First-principles data

When a native B interstitial in boron nitride (F4̄3m) (charge +2, spin 1/2, about C3v symmetry, nucleus: B with 3 N at 1.48 Å and 3 B at 1.72 Å, part of the defect and with the most spin) is calculated with DD-PBE0 on HSE06 geometries (remark: this charge is never the stable one), the isotropic ¹¹B hyperfine coupling constant is 58.3 MHz, the dipolar hyperfine coupling T of ¹¹B (A∥ = a_iso + 2T) is 52.4 MHz, the ¹¹B nuclear quadrupole coupling eQV_zz/h is -1.89 MHz and the spin density integrated over the atom's Voronoi cell is 0.515 electrons.
When a B dopant on a Si site complexed with a native C interstitial in 4H-silicon carbide (P6₃mc) (4H polytype, charge 0, spin 1/2, on the hexagonal site of Si, about Cs symmetry, nucleus: B with 3 C at 1.46 to 1.58 Å, part of the defect, 1.46 Å from the atom with the most spin) is calculated with PBEsol on HSE06 geometries, the isotropic ¹¹B hyperfine coupling constant is -17.2 MHz, the dipolar hyperfine coupling T of ¹¹B (A∥ = a_iso + 2T) is -1.61 MHz, the ¹¹B nuclear quadrupole coupling eQV_zz/h is 4.98 MHz and the spin density integrated over the atom's Voronoi cell is 0.000 electrons.